First-principles data

formula	space group	method	lowest optical phonon frequency at Γ (imaginary shown as negative) [cm⁻¹]
Y$_{2}$Co$_{2}$CSn$_{2}$	C2/m	PET-OMat-S (machine-learned potential)	82.47